Simulation summary

## tellurium(VI) oxide in Pnnm
PET-OMat-S+D3(BJ) (machine-learned potential) results
lowest ω_opt(Γ) (< 0 if imaginary): 77.25 1/cm